We ran DFT-PBEsol on Cu substituting for Mg in Mg2In9Sn (P4/mmm) (1 in 4) and found that its average nearest-neighbor distance at the 12-coordinate dopant site is 3.254 Å and its per-atom volume change ΔV/V0 is -0.837 %.

We ran DFT-PBEsol on the neutral point defect V_Co (site 2 of 3) in Mn6Co5Pt (#71) (relative to the pure elements, supercell of 24 atoms) and found that its formation enthalpy is 1.9 eV.

When the point defect Ge_Al in TiPtAl (#194) (site fraction 1/12) is calculated with PBEsol+DMFT, the highest long-lived on-site d-electron moment in the paramagnetic (PM) phase is 0.247 Bohr magnetons and the maximum instantaneous local moment of a d shell is 1.623 Bohr magnetons.

When a (110) slab of Heusler ScNi2Ga (8.4-Å-thick slab) is calculated with r2SCAN+rVV10, the WF is 3.9 eV.

We ran DFT-HSE06 on a (110) slab of LaYGa2 (#123) (10.2-Å-thick slab) and found that its WF is 3.1 eV.

We ran optPBE-vdW on a 2D form of TiSn2TaS8 (#10) (2 layers thick) (remark: doubtful: the cells may differ in a second way, such as a distortion that only some of them made, so their differences needn't come from the stated change) and found that its cleavage energy is 0.3 J m-2.

We ran WC on Au substituting for Zn (site 2 of 2) in CdHg3Zn2S6 (P3m1) (1 in 6) (remark: doubtful: it includes the strain energy of another functional's geometry) and found that its substitution energy E_sub is 2.5 eV.

When a (001) slab of PtBiS (#198) (6.3-Å-thick slab) is calculated with HSEsol+SOC, the computed minimum direct band gap is 0.636 eV.